Computed values

| Formula | Case | Functional | Remark | E$_{ad}$ (negative values indicate attraction to the surface) [eV] |
|---|---|---|---|---|
| SiMe3Cl adsorbed on Si(100)-(2×1), with one Cl on each dimer atom | coverage 0.85 per nm², intact | RPBE-D3//r²SCAN+rVV10 | not checked against measurements | -0.29 |